crystal; symmetry; case; observed; theory; work function [eV]
Zr3As(231) surface; P42/n, tetragonal; -; -; r2SCAN+rVV10; 3.7
Ni2AuAl; P4/mmm; (102) surface, no spin; -; DFT-r2SCAN; 5.0
CuSbSe(201) surface; Pnma, orthorhombic; -; -; r2SCAN+rVV10; 4.6
Cr5Si3; I4/mcm; (001) surface; -; DFT-r2SCAN; 4.2
Zr4CuGe; P4/mcc; (111) surface; -; DFT-r2SCAN; 3.7
Al5ZnCu4(01-12) surface; P-3m1, trigonal; -; -; DFT-r2SCAN; 4.2
BiSc2O(001) surface; P4/nmm, tetragonal; -; -; r2SCAN+rVV10; 3.3
La3AuO; Pnma; (001) surface; -; DFT-r2SCAN; 2.4
Zn7Nb6(01-12) surface; R-3m, rhombohedral; -; -; DFT-r2SCAN; 4.2
Pt3Nb(012) surface; Pmmn, orthorhombic; -; -; DFT-r2SCAN; 5.0
SrCdGa3; I-4m2; (112) surface; -; DFT-r2SCAN; 3.9
BiGa2Te3; Immm; (001) surface; -; RPBE; 4.5
rhombohedral antimony(0001) surface; -; -; Sb (rhombohedral, R-3m): work function 4.6 eV; DFT-r2SCAN; 4.2
E-phase NiTiSi(112) surface; -; no spin; -; DFT-r2SCAN; 4.5
NiTmGe3(111) surface; Cmmm, orthorhombic; no spin; -; DFT-r2SCAN; 4.1
L11 CuPt(01-15) surface; R-3m, rhombohedral; -; -; DFT-r2SCAN; 5.0
B2 OsHf(110) surface; -; -; -; DFT-r2SCAN; 4.5
Ir8Co(211) surface; I4/mmm, tetragonal; -; -; DFT-r2SCAN; 5.0
inverse spinel Ga2FeO4(100) surface; Imma, orthorhombic; -; -; DFT-r2SCAN; 3.9
Au3CsSi2(101) surface; Pmmn, orthorhombic; -; -; DFT-r2SCAN; 3.5
Sc3IrO6; R-3; (0001) surface; -; DFT-r2SCAN; 5.1
TaUC2(10-14) surface; R-3m, rhombohedral; -; -; DFT-r2SCAN; 2.9
ThNi2Sn2; P4/nmm; (112) surface, no spin; -; DFT-r2SCAN; 4.0
Sc3TiNi4; P4/mmm; (104) surface, no spin; -; DFT-r2SCAN; 3.6